According to PBE+D3, Al1 N4 P3 (space group Pmm2, #25) has a density of states N(E) averaged over approximately EF ± 0.2 eV of 0.261 states/eV per atom.